First-principles data

formula & space group & theory & result \\
\hline
Y₃Zr₃IrTe₂ & P-62m & DFT (r2SCAN) & field gradient Vzz (Te) -13.6 ×10²¹ V/m²; field gradient's asymmetry (Te) 0.00 \\
NaBaRhH₆ & F-43m & DFT (r2SCAN) & field gradient Vzz (Na) 0.00 ×10²¹ V/m²; field gradient Vzz (Ba) 0.00 ×10²¹ V/m²; field gradient Vzz (Rh) 0.00 ×10²¹ V/m²; field gradient Vzz (H) 1.00 ×10²¹ V/m²; field gradient's asymmetry (H) 0.21; quadrupole coupling size (H) 0.069 MHz \\